First-principles data

- zinc-blende GaAs (F-43m), Ga on As's site next to Si on As's site, charge -1, Cs symmetry: PBEsol at r2SCAN's lattice (remark: the structure may be metastable in r2SCAN) average Si–Ga bond length (4 bonds of the defect Si, 64-site supercell, single k-point) 2.411 Å